Simulation summary

According to PBEsol ΔSCF on r²SCAN+rVV10 geometries, a C atom (in C6H15HfO3; bonded to 2 H, O and C; one of 3 alike) of the adsorbed product of the step O-H* + Hf(OEt)4 → O-Hf(OEt)3* + EtOH on (101) face of alpha-cristobalite SiO$_{2}$ carrying 4.9 hydroxyls per square nanometre as single silanols (coverage 0.61 per nm²) (remark: not checked against measurements; the product may have lower forms) has a core-level C 1s binding-energy shift (relative to C bonded to 2 H, O and C in gaseous Hf(OEt)4) of -0.09 eV.

According to PBEsol ΔSCF on r²SCAN+rVV10 geometries, a C atom (bonded to 3 H and Al; one of 2 alike) of intact adsorbed AlMe2Cl on β-Si$_{3}$N$_{4}$(0001) (6.0 NH$_{2}$/nm², 6.0 NH/nm²) (coverage 0.67 per nm²) (remark: not checked against measurements) has a C 1s binding energy shift relative to C bonded to 3 H and Al in gas-phase AlMe2Cl of -2.73 eV.

At the r²SCAN ΔSCF on r²SCAN+rVV10 geometries level, a C atom (in CH3; bonded to 3 H, and to Si of the surface) of reacted HfCp2Me2 (split into C11H13ClHf (with Cl from the slab, with no bond to the surface) and CH3 (on Si)) on Cl/Si(100)-(2×1) (1 ML, one Cl per dimer atom) (coverage 0.85 per nm²) (remark: not checked against measurements; other products may be lower) shows a core-level C 1s binding-energy shift (relative to C bonded to 3 H and Hf in gaseous HfCp2Me2) of 0.62 eV, an initial-state part of the C 1s shift (relative to C bonded to 3 H and Hf in gaseous HfCp2Me2) of 2.11 eV and a final-state (screening) part of the C 1s shift (relative to C bonded to 3 H and Hf in gaseous HfCp2Me2) of -1.49 eV.

At the PBEsol ΔSCF on r²SCAN+rVV10 geometries level, a C atom (in C6H18HfN3; bonded to 3 H and N; C-N 1.44 Å) of the adsorbed product of the step Hf(NMe2)4 → Hf(NMe2)3* + NMe2* on bare Ru(0001) (coverage 0.99 per nm²) (remark: not checked against measurements; the product may have lower forms; the hole is probably overscreened in this small cell; a charge-transfer final state, so the main line may lie higher) shows a C 1s core-electron binding energy shift (ΔCEBE) from C attached to 3 H and one N in an isolated Hf(NMe2)4 molecule after adding the work function of the surface without adsorbate of -0.17 eV.